ωB97M-V/SMD//B3LYP-D4 predicts that the fourth transition state in the aqueous cleavage of the Si-O bond of SiF3-OSiH3 (a cluster model of SiO2) by HF with HCl (3 further explicit waters, etchant at 1 mol/L, its parts already together, associative path; at this point: Si-O breaks and H transfer) has a net atomic charge of the silicon centre from intrinsic atomic orbitals of 2.08 e and a leaving O atom charge (IAO) of -0.85 e.